DFT results

Formula	Symmetry	Case	Theory	Phonon-limited basal-plane resistivity at room temperature [micro-ohm cm]	Phonon-limited electrical resistivity ρ_c at room temperature [micro-ohm cm]	Electron-phonon interaction constant lambda	Average distance an electron travels between collisions at room temperature [nm]	experiment
Pd	Fm-3m	+2.25% biaxial strain in the (001) plane, other dimensions held	PBEsol	9.944	10.25	0.380	6.534	unstrained Pd (Fm-3m): resistivity 10.8 μΩ cm (bulk value), resistivity 10.5 μΩ cm (electrical conductivity)
AlB2-type YB2	-	-	PBEsol	12.15	14.87	0.381	10.04	resistivity 39 μΩ cm (single crystal, in the basal plane, 293 K), resistivity 39 μΩ cm (298 K)